scalar-relativistic ωB97M-V run on an isolated pair of neutral Ne and Mn atoms, lowest electronic state found, head-on collision, by centre-of-mass energy (remark: not checked against measurements) finished: distance of closest approach r_0 at E = 1000 eV = 0.4032 Å, distance of closest approach r_0 at E = 3000 eV = 0.2541 Å
scalar-relativistic r²SCAN run on single gas-phase pair of neutral Si and Ti atoms, collision: head-on, energy: CM frame, electronic state: lowest found (remark: not checked against measurements) finished: distance of closest approach r_0 at E = 300 eV = 0.671 Å, distance of closest approach r_0 at E = 1000 eV = 0.4372 Å, distance of closest approach r_0 at E = 3000 eV = 0.2838 Å
scalar-relativistic ωB97M-V run on single gas-phase pair of neutral Ca and Ti atoms, collision: head-on, energy: CM frame, electronic state: lowest found (remark: not checked against measurements) finished: distance of closest approach r_0 at E = 1000 eV = 0.4826 Å, distance of closest approach r_0 at E = 3000 eV = 0.3207 Å
scalar-relativistic LDA run on single gas-phase pair of neutral Al and Sn atoms, collision: head-on, energy: CM frame, electronic state: lowest found (remark: not checked against measurements; the basis may hold a barely bound electron too tightly) finished: distance of closest approach r_0 at E = 3000 eV = 0.3618 Å
scalar-relativistic CCSD(T) run on single gas-phase pair of neutral S and Nb atoms, collision: head-on, energy: CM frame, electronic state: lowest found (remark: not checked against measurements) finished: distance of closest approach r_0 at E = 1000 eV = 0.535 Å, distance of closest approach r_0 at E = 3000 eV = 0.364 Å
scalar-relativistic CCSD(T) run on an isolated pair of neutral Ga and Os atoms, lowest electronic state found, head-on collision, by centre-of-mass energy (remark: not checked against measurements; lacks spin-orbit coupling, which matters here; less sure, as one determinant describes the pair poorly) finished: distance of closest approach r_0 at E = 1 eV = 1.861 Å, distance of closest approach r_0 at E = 30 eV = 1.387 Å
scalar-relativistic r²SCAN run on single gas-phase pair of neutral Mg and Fe atoms, collision: head-on, energy: CM frame, electronic state: lowest found (remark: not checked against measurements) finished: distance of closest approach r_0 at E = 1000 eV = 0.4265 Å, distance of closest approach r_0 at E = 3000 eV = 0.2807 Å
scalar-relativistic PBE0 run on an isolated pair of neutral Ne and Zn atoms, lowest electronic state found, head-on collision, by centre-of-mass energy (remark: not checked against measurements) finished: distance of closest approach r_0 at E = 1 eV = 1.994 Å, distance of closest approach r_0 at E = 3 eV = 1.647 Å, distance of closest approach r_0 at E = 10 eV = 1.334 Å, distance of closest approach r_0 at E = 30 eV = 1.095 Å, distance of closest approach r_0 at E = 100 eV = 0.852 Å, distance of closest approach r_0 at E = 300 eV = 0.622 Å
scalar-relativistic MP2 run on single gas-phase pair of neutral Nb and Rh atoms, collision: head-on, energy: CM frame, electronic state: lowest found (remark: not checked against measurements; far from CCSD(T), as second order isn't enough) finished: distance of closest approach r_0 at E = 10 eV = 1.464 Å, distance of closest approach r_0 at E = 30 eV = 1.322 Å
scalar-relativistic Hartree-Fock run on single gas-phase pair of neutral H and Bi atoms, collision: head-on, energy: CM frame, electronic state: lowest found (remark: not checked against measurements; lacks spin-orbit coupling, which matters here) finished: distance of closest approach r_0 at E = 1 eV = 1.347 Å, distance of closest approach r_0 at E = 3 eV = 1.241 Å, distance of closest approach r_0 at E = 10 eV = 1.050 Å, distance of closest approach r_0 at E = 30 eV = 0.826 Å, distance of closest approach r_0 at E = 100 eV = 0.577 Å
scalar-relativistic CCSD(T) run on single gas-phase pair of neutral Sn and I atoms, collision: head-on, energy: CM frame, electronic state: lowest found (remark: not checked against measurements) finished: distance of closest approach r_0 at E = 1 eV = 2.099 Å, distance of closest approach r_0 at E = 3 eV = 2.010 Å, distance of closest approach r_0 at E = 10 eV = 1.822 Å, distance of closest approach r_0 at E = 30 eV = 1.573 Å, distance of closest approach r_0 at E = 100 eV = 1.267 Å, distance of closest approach r_0 at E = 300 eV = 1.008 Å
scalar-relativistic MP2 run on single gas-phase pair of neutral Tc and I atoms, collision: head-on, energy: CM frame, electronic state: lowest found (remark: not checked against measurements) finished: distance of closest approach r_0 at E = 1000 eV = 0.713 Å, distance of closest approach r_0 at E = 3000 eV = 0.513 Å
scalar-relativistic LDA run on single gas-phase pair of neutral Zr and I atoms, collision: head-on, energy: CM frame, electronic state: lowest found (remark: not checked against measurements) finished: distance of closest approach r_0 at E = 1 eV = 1.990 Å, distance of closest approach r_0 at E = 3 eV = 1.922 Å, distance of closest approach r_0 at E = 10 eV = 1.769 Å, distance of closest approach r_0 at E = 30 eV = 1.550 Å, distance of closest approach r_0 at E = 100 eV = 1.245 Å, distance of closest approach r_0 at E = 300 eV = 0.962 Å
scalar-relativistic Hartree-Fock run on single gas-phase pair of neutral H and Se atoms, collision: head-on, energy: CM frame, electronic state: lowest found (remark: not checked against measurements) finished: distance of closest approach r_0 at E = 1000 eV = 0.1686 Å, distance of closest approach r_0 at E = 3000 eV = 0.0873 Å
scalar-relativistic PBE0 run on single gas-phase pair of neutral Sc and Rb atoms, collision: head-on, energy: CM frame, electronic state: lowest found (remark: not checked against measurements) finished: distance of closest approach r_0 at E = 1 eV = 2.414 Å, distance of closest approach r_0 at E = 3 eV = 2.078 Å, distance of closest approach r_0 at E = 10 eV = 1.726 Å, distance of closest approach r_0 at E = 30 eV = 1.413 Å, distance of closest approach r_0 at E = 100 eV = 1.081 Å, distance of closest approach r_0 at E = 300 eV = 0.814 Å
scalar-relativistic PBE0 run on an isolated pair of neutral C and Sc atoms, lowest electronic state found, head-on collision, by centre-of-mass energy (remark: not checked against measurements) finished: distance of closest approach r_0 at E = 1000 eV = 0.3237 Å, distance of closest approach r_0 at E = 3000 eV = 0.1955 Å
scalar-relativistic CCSD(T) run on single gas-phase pair of neutral H and Mo atoms, collision: head-on, energy: CM frame, electronic state: lowest found (remark: not checked against measurements) finished: distance of closest approach r_0 at E = 1000 eV = 0.1849 Å, distance of closest approach r_0 at E = 3000 eV = 0.0986 Å
scalar-relativistic r²SCAN run on single gas-phase pair of neutral Br and Hf atoms, collision: head-on, energy: CM frame, electronic state: lowest found (remark: not checked against measurements; lacks spin-orbit coupling, which matters here) finished: distance of closest approach r_0 at E = 1 eV = 1.851 Å, distance of closest approach r_0 at E = 3 eV = 1.788 Å, distance of closest approach r_0 at E = 10 eV = 1.644 Å, distance of closest approach r_0 at E = 30 eV = 1.438 Å, distance of closest approach r_0 at E = 100 eV = 1.161 Å
scalar-relativistic ωB97M-V run on single gas-phase pair of neutral V and Ag atoms, collision: head-on, energy: CM frame, electronic state: lowest found (remark: not checked against measurements) finished: distance of closest approach r_0 at E = 1000 eV = 0.601 Å, distance of closest approach r_0 at E = 3000 eV = 0.417 Å
scalar-relativistic MP2 run on an isolated pair of neutral Ar and Ga atoms, lowest electronic state found, head-on collision, by centre-of-mass energy (remark: not checked against measurements) finished: distance of closest approach r_0 at E = 1000 eV = 0.514 Å
scalar-relativistic Hartree-Fock run on single gas-phase pair of neutral Mn and Cs atoms, collision: head-on, energy: CM frame, electronic state: lowest found (remark: not checked against measurements) finished: distance of closest approach r_0 at E = 1000 eV = 0.623 Å, distance of closest approach r_0 at E = 3000 eV = 0.4457 Å
scalar-relativistic LDA run on single gas-phase pair of neutral Se and Xe atoms, collision: head-on, energy: CM frame, electronic state: lowest found (remark: not checked against measurements) finished: distance of closest approach r_0 at E = 1 eV = 2.158 Å, distance of closest approach r_0 at E = 3 eV = 1.996 Å, distance of closest approach r_0 at E = 10 eV = 1.762 Å, distance of closest approach r_0 at E = 30 eV = 1.509 Å, distance of closest approach r_0 at E = 100 eV = 1.203 Å, distance of closest approach r_0 at E = 300 eV = 0.929 Å
scalar-relativistic Hartree-Fock run on single gas-phase pair of neutral S and Ca atoms, collision: head-on, energy: CM frame, electronic state: lowest found (remark: not checked against measurements) finished: distance of closest approach r_0 at E = 1000 eV = 0.4503 Å, distance of closest approach r_0 at E = 3000 eV = 0.2913 Å
scalar-relativistic MP2 run on single gas-phase pair of neutral Mg and Pd atoms, collision: head-on, energy: CM frame, electronic state: lowest found (remark: not checked against measurements; less sure, as one determinant describes the pair poorly) finished: distance of closest approach r_0 at E = 1000 eV = 0.510 Å
scalar-relativistic ωB97M-V run on an isolated pair of neutral Ag and W atoms, lowest electronic state found, head-on collision, by centre-of-mass energy (remark: not checked against measurements; lacks spin-orbit coupling, which matters here) finished: distance of closest approach r_0 at E = 1 eV = 2.061 Å, distance of closest approach r_0 at E = 3 eV = 1.936 Å, distance of closest approach r_0 at E = 10 eV = 1.717 Å, distance of closest approach r_0 at E = 30 eV = 1.473 Å, distance of closest approach r_0 at E = 100 eV = 1.198 Å
scalar-relativistic MP2 run on single gas-phase pair of neutral Cs and Ir atoms, collision: head-on, energy: CM frame, electronic state: lowest found (remark: not checked against measurements; less sure, as one determinant describes the pair poorly) finished: distance of closest approach r_0 at E = 1000 eV = 0.771 Å, distance of closest approach r_0 at E = 3000 eV = 0.568 Å
scalar-relativistic LDA run on an isolated pair of neutral Ta and Pt atoms, lowest electronic state found, head-on collision, by centre-of-mass energy (remark: not checked against measurements; lacks spin-orbit coupling, which matters here) finished: distance of closest approach r_0 at E = 1 eV = 1.709 Å, distance of closest approach r_0 at E = 3 eV = 1.672 Å, distance of closest approach r_0 at E = 10 eV = 1.576 Å, distance of closest approach r_0 at E = 30 eV = 1.426 Å, distance of closest approach r_0 at E = 100 eV = 1.207 Å
scalar-relativistic Hartree-Fock run on an isolated pair of neutral Se and Rh atoms, lowest electronic state found, head-on collision, by centre-of-mass energy (remark: not checked against measurements) finished: distance of closest approach r_0 at E = 1 eV = 1.943 Å, distance of closest approach r_0 at E = 3 eV = 1.818 Å, distance of closest approach r_0 at E = 10 eV = 1.605 Å, distance of closest approach r_0 at E = 30 eV = 1.375 Å, distance of closest approach r_0 at E = 100 eV = 1.119 Å, distance of closest approach r_0 at E = 300 eV = 0.886 Å
scalar-relativistic r²SCAN run on single gas-phase pair of neutral F and Hg atoms, collision: head-on, energy: CM frame, electronic state: lowest found (remark: not checked against measurements) finished: distance of closest approach r_0 at E = 1000 eV = 0.516 Å, distance of closest approach r_0 at E = 3000 eV = 0.3503 Å
scalar-relativistic PBE0 run on an isolated pair of neutral Cd and Pt atoms, lowest electronic state found, head-on collision, by centre-of-mass energy (remark: not checked against measurements; lacks spin-orbit coupling, which matters here) finished: distance of closest approach r_0 at E = 1 eV = 2.042 Å, distance of closest approach r_0 at E = 3 eV = 1.933 Å, distance of closest approach r_0 at E = 10 eV = 1.744 Å, distance of closest approach r_0 at E = 30 eV = 1.521 Å, distance of closest approach r_0 at E = 100 eV = 1.247 Å
scalar-relativistic ωB97M-V run on single gas-phase pair of neutral Ga and Tc atoms, collision: head-on, energy: CM frame, electronic state: lowest found (remark: not checked against measurements) finished: distance of closest approach r_0 at E = 1000 eV = 0.614 Å, distance of closest approach r_0 at E = 3000 eV = 0.4402 Å
scalar-relativistic Hartree-Fock run on single gas-phase pair of neutral Mo and Lu atoms, collision: head-on, energy: CM frame, electronic state: lowest found (remark: not checked against measurements) finished: distance of closest approach r_0 at E = 3000 eV = 0.518 Å